monoclinic hafnium oxide, C substituting for O (C_O), charge +4, on the O site with 3 Hf at 2.04 to 2.14 Å, atom: O with 1 C at 1.31 Å and 3 Hf at 2.22 to 2.59 Å, 1.3 Å from the defect / r2SCAN / Bader charge of O (ground state): -1.30 e / change in the Bader charge of O (from the perfect crystal): -0.01 e
wurtzite zinc oxide, vacant Zn site adjacent to Mg substituting for Zn (Va_Zn–Mg_Zn), charge -1, spin 1/2, about Cs symmetry, nucleus: Zn with 4 O at 1.93 to 2.00 Å, 2.0 Å from the atom with the most spin, mean of 2 alike / HSE06 / quadrupole coupling eQVzz/h of ⁶⁷Zn: 17.8 MHz / field-gradient asymmetry η: 0.46 / net spin on the atom (in its Voronoi cell): 0.004 electrons / net s spin on the atom (in its PAW sphere): -0.005 electrons / net p spin on the atom (in its PAW sphere): -0.006 electrons / net d spin on the atom (in its PAW sphere): 0.015 electrons
CH2CHCH2 on Mo(110), 1.12 nm² cell / RPBE//rev-vdW-DF2 / mean formation energy per adsorbate (0.9 per nm², against CH4(g) and H2(g)): 2.42 eV / mean formation energy per adsorbate (1.8 per nm², against CH4(g) and H2(g)): 2.46 eV / mean formation energy per adsorbate (2.7 per nm², against CH4(g) and H2(g)): 2.48 eV / mean formation energy per adsorbate (3.6 per nm², against CH4(g) and H2(g)): 2.64 eV / mean formation energy per adsorbate (4.5 per nm², against CH4(g) and H2(g)): 3.10 eV / mean formation energy per adsorbate (5.3 per nm², against CH4(g) and H2(g)): 3.66 eV
CO2 on Al-terminated RuAl(100) / RPBE//rev-vdW-DF2 (remark: the same calculation in rev-vdW-DF2 missed its lab check) / adsorption energy (negative if bound): -0.90 eV / formation energy (against H2O(g), CH4(g) and H2(g)): 1.12 eV
BuOH adsorbed on Ru(0001), with a quarter layer of O in hcp hollows (2×2), coverage 0.99 per nm², intact / r2SCAN+rVV10 / net Bader charge on the adsorbate: 0.06 e / work function change on adsorption: -0.88 eV
amorphous phase of In-Ga-Zn-O with 2:1:1 cation stoichiometry, Zn atom (bonded to 4 O; 3.19 Å from the defect) at an O vacancy (charge +2; the missing O was bonded to 1 In and 2 Ga; nearest metals In at 2.1 Å, Ga at 2.6 Å, Ga at 2.7 Å, Zn at 3.2 Å and In at 3.3 Å) / LAK on r2SCAN geometries (remark: such values missed their lab check; a learned potential made the glass) / quadrupole coupling C_Q of ⁶⁷Zn: 29.1 MHz
a-InZnO (In:Zn = 1:1), In atom (bonded to 6 O; to 5 O without the defect; 2.87 Å from the defect) at an O vacancy holding two H (charge +2; as one H on metal and a hydroxyl; the missing O was bonded to 4 In; nearest metals In at 2.0 Å, In at 2.1 Å, In at 2.4 Å, In at 2.6 Å and In at 3.5 Å) / LAK on r2SCAN geometries (remark: such values missed their lab check, which had only other elements; a learned potential made the glass) / quadrupole coupling C_Q of ¹¹⁵In: -140 MHz
Al(CH3)2* + ScCl3* → Al(CH3)2Cl* + ScCl2* on Al3Sc(111) (Al/Sc termination) / harmonic transition-state theory on rev-vdW-DF2 (remark: this method missed its lab check on barriers; the saddle is only one stage's, and another may be higher; DFT didn't follow the whole path) / log10 of the forward rate constant in s⁻¹ (200 °C, per site at unit coverages): 1.0 / log10 of the forward rate constant in s⁻¹ (300 °C, per site at unit coverages): 2.9 / log10 of the forward rate constant in s⁻¹ (400 °C, per site at unit coverages): 4.3 / log10 of the backward rate constant in s⁻¹ (300 °C, per site at unit coverages): 9.8
amorphous phase of In-Ga-Zn-O with 4:2:3 cation stoichiometry, 24 Zn atoms, defect-free, quenched sample 5 / LAK on r2SCAN geometries (remark: such values missed their lab check; a learned potential made the glass) / mean size of the quadrupole coupling C_Q of ⁶⁷Zn (over all): 21.0 MHz / mean size of the quadrupole coupling C_Q of ⁶⁷Zn (over the 19 bonded to 4 O): 21.4 MHz / mean size of the quadrupole coupling C_Q of ⁶⁷Zn (over the 5 bonded to 5 O): 19.3 MHz
dissociation of adsorbed SiCl(CH3)2 into adsorbed Si(CH3)2 and Cl on W(110) / rev-vdW-DF2 (remark: this method missed its lab check) / activation barrier from the adsorbed reactant: 0.04 eV
gas-phase reaction Mo(CO)5 + C6H5OH → MoH(OC6H5)(CO)5, second reactant: a molecular model of a phenolic hydroxyl; surface modeled: an oxidised carbon mask, or a resist / ωB97X-D3(BJ) / Hirshfeld charge on the Mo in the first reactant: 0.27 e / H-O distance (reacting bond in the second reactant): 0.96 Å / H-O Mayer bond order (reacting bond in the second reactant): 0.96
a free-standing (110) film of 10 cation layers cut from rock salt (Fm-3m) MgO, 2×2 cell, with 1 × (O replaced by 2 Cl) on each face per 50 Å² cell / r2SCAN+rVV10 (remark: not checked against measurements) / mean bond length of O bound to 5 cations (at the surface): 2.10 Å / mean Bader charge of O bound to 5 cations (at the surface): -1.66 e
amorphous phase of In-Ga-Zn-O with 3:1:2 cation stoichiometry, H atom (of a hydroxyl; nearest O at 0.967 and 2.27 Å; its O has Zn at 1.99 Å (which has 5 O), In at 2.21 Å (6 O), In at 2.45 Å (6 O)) at interstitial H (charge +1; as a hydroxyl; nearest metals Zn at 2.5 Å, Ga at 2.5 Å, In at 2.6 Å, In at 2.8 Å and In at 2.9 Å) / HSE06 on r2SCAN geometries (remark: such values missed their lab check, which had only other elements; a learned potential made the glass) / quadrupole coupling C_Q of ²H: 0.295 MHz / field-gradient asymmetry η: 0.03
gas-phase dissociation c-C4H2F6 → C4HF6 (SMILES FC1(F)[CH]C(F)(F)C1(F)F) + H, parent molecule: 1,1,2,2,3,3-hexafluorocyclobutane / B2GP-PLYP-D3(BJ)//ωB97X-D3(BJ) (remark: not checked against measurements) / bond dissociation energy at 0 K: 4.35 eV
low-density amorphous InGaZnO4 (5.24 g/cm³), O atom (bonded to 1 In and 3 Zn at 1.93 to 2.21 Å), defect-free, quenched sample 1 / r2SCAN with semicore states (remark: such values missed their lab check; a learned potential made the glass) / quadrupole coupling C_Q of ¹⁷O: 1.98 MHz
Mo native oxide, modeled as a-MoO3 with 4.1 OH/nm², reaction O-H* + MoCp2H2 → O-MoH(C5H5)2* + H2 (MoCp2H2 = bis(cyclopentadienyl)dihydridomolybdenum), 1.46 nm² cell / r2SCAN+rVV10 (remark: not checked against measurements; one patch of a glass that a learned potential made) / reaction energy (from the separated reactants to the separated products): -1.48 eV
gas-phase dissociation RuCpH(CO)⁻ → RuCpH⁻ + CO / ωB97M-V//ωB97X-D3(BJ) (remark: not checked against measurements; far from the other functionals; a ground state's spin is unsure) / dissociation energy at 0 K: 2.81 eV
gas-phase dissociation GeMe3(NHtBu) → GeMe3 + NHtBu / ωB97M-V//ωB97X-D3(BJ) (remark: not checked against measurements) / bond dissociation energy at 0 K: 3.53 eV
amorphous phase of In-Ga-Zn-O with 1:3:2 cation stoichiometry, O atom (bonded to 2 Ga and 1 Zn; 2.69 Å from the defect) at an O vacancy holding one H (charge +1; as H on metal; the missing O was bonded to 1 In, 1 Ga and 1 Zn; nearest metals Zn at 1.8 Å, In at 2.2 Å, Ga at 2.7 Å, Zn at 3.3 Å and Zn at 3.7 Å) / LAK on r2SCAN geometries (remark: such values missed their lab check; a learned potential made the glass) / quadrupole coupling C_Q of ¹⁷O: 5.64 MHz
hydroxylated m-ZrO2(-111) slab carrying 4.5 bridging OH per nm², reaction O-H* + Ru(tmm)(CO)3 → O-Ru(CO)3(tmm·H)* (Ru(tmm)(CO)3 = tricarbonyl(trimethylenemethane)ruthenium) at a full inhibitor layer of acetylacetone (enol) (bound by Hacac + OH* → C5H7O2* + H2O; 3.0 per nm²), 1.33 nm² cell, gas at 10 Pa / transition-state theory on HSE06-D3(BJ)//r2SCAN+rVV10 (remark: not checked against measurements; from a constrained structure, not a true saddle; with estimated vibrations) / Arrhenius activation energy of the reaction from the adsorbed state (250 °C): 3.61 eV / log10 of the rate constant of the reaction from the adsorbed state in s⁻¹ (250 °C): -21.6 / log10 of the reaction probability per collision (250 °C): -35.4
elementary step CHC* → C2* + H* at the Co/Si-terminated (110) surface of CoSi2 / rev-vdW-DF2 (remark: not checked against measurements) / reaction energy (each species adsorbed separately): 0.43 eV
bare Si(100), with buckled dimers (p(2×2)), band of the Hf-Cl stretch of Cl bonded to Hf (the higher in wavenumber of 2 such; one mode per cell) at the reacting site after the step HfCl4 → HfCl3* + Cl*, 1.2 nm² cell / rev-vdW-DF2 (remark: the product may have lower forms) / harmonic wavenumber: 383 cm-1
gas-phase dissociative ionization e⁻ + SiH(NHMe) → SiH⁺ + NHMe + 2 e⁻ / PBE0-D3(BJ)//ωB97X-D3(BJ) (remark: not checked against measurements) / thermochemical threshold energy at 0 K: 12.26 eV
Ca1 Zn2 (Imma, orthorhombic), r2SCAN structure, axes a < b < c / r2SCAN / product ρλ of resistivity and mean free path (constant mean free path, along a): 14.0 ×10⁻¹⁶ Ω m² / product ρλ of resistivity and mean free path (constant mean free path, along b): 16.9 ×10⁻¹⁶ Ω m² / product ρλ of resistivity and mean free path (constant mean free path, along c): 14.8 ×10⁻¹⁶ Ω m² / product ρλ of resistivity and mean free path (constant mean free path, from the conductivity's mean over directions): 15.1 ×10⁻¹⁶ Ω m²
bare monoclinic HfO2(-111), reaction Hf(hfac)3* + Hhfac(g) → Hf(hfac)4* + H* (on O) at a top Hf atom (originally bonded to 6 O), 1.31 nm² cell / ωB97M-V//r2SCAN+rVV10 (remark: not checked against measurements; a state may be metastable; crowded by its periodic images) / reaction energy of the ligand's uptake: -1.23 eV
formation of MoOCl2* and H2O* from MoO(OH)Cl2* and H* on Si-terminated MoSi2(10-11) (hexagonal phase) / rev-vdW-DF2 (remark: this method missed its lab check) / activation barrier from the separately adsorbed reactants: 1.61 eV
gaseous BH2(NH2), name: aminoborane / r2SCAN-D4//ωB97X-D3(BJ) (remark: not checked against measurements) / adiabatic ionization energy: 10.18 eV
InAs (indium arsenide) (P6_3mc, hexagonal), I_1 stacking fault on (0001), repeated every 53 Å / TASK on r2SCAN geometries (remark: not checked against measurements; a shift away from the gap comes only from the repetition) / calculated band gap narrowing: 0.004 eV / valence band edge relative to the perfect crystal's: -0.002 eV / conduction band edge relative to the perfect crystal's: -0.006 eV
Ne + Au system (two neutral atoms in free space), lowest electronic state found, relative to the separate atoms / scalar-relativistic r2SCAN (remark: not checked against measurements) / interaction energy (2 Å apart): 1.174 eV / interaction energy (2.2 Å apart): 0.542 eV / interaction energy (2.4 Å apart): 0.243 eV / interaction energy (2.6 Å apart): 0.098 eV / interaction energy (2.8 Å apart): 0.029 eV
NH3 adsorbed on amorphous SiO2 with 2.1 OSiMe3 and 2.1 OH per nm², coverage 0.69 per nm², intact / RPA+rSE@PBEsol//r2SCAN+rVV10 (remark: not checked against measurements; distant slab atoms move, so it may depend on the cell's size; one small patch, and a learned potential made the glass; the surface is metastable, as it has a lower form) / adsorption energy (negative if bound): -0.64 eV
tetragonal ZrO2:Ge (P42/nmc, Ge at 9.38% of cations), stress-free, one quasi-random Zr29Ge3O64 cell / r2SCAN (remark: the same calculation in r2SCAN+rVV10 missed its lab check; the polar phase is strongly distorted) / energy relative to the polar Pca21 phase: -31.6 meV per formula unit
w-aluminum nitride, interstitial C (C_i), charge 0, spin 1, about Cs symmetry, nucleus: Al with 4 N at 1.92 to 1.96 Å, 2.49 Å from the atom with the most spin / HSE06 (remark: the ground state is unsure) / quadrupole coupling eQVzz/h of ²⁷Al: 4.73 MHz / field-gradient asymmetry η: 0.15 / net spin on the atom (in its Voronoi cell): 0.024 electrons / net s spin on the atom (in its PAW sphere): -0.001 electrons / net p spin on the atom (in its PAW sphere): 0.003 electrons / net d spin on the atom (in its PAW sphere): 0.005 electrons